B3LYP-D4/C-PCM with 12 explicit outer waters predicts that aqueous-phase [Fe(CN)2(H2O)4]+ (octahedral, doublet, ligand bound by 2 C; ligand, in any protonation state: cyanide) has an average distance between Fe and the ligand's coordinating C of 1.928 Å, a mean bond length ⟨Fe–Ow⟩ of 1.954 Å, a number of H-bonds donated to outer-shell waters of 8 and a number of hydrogen bonds accepted from outer-sphere water molecules of 2.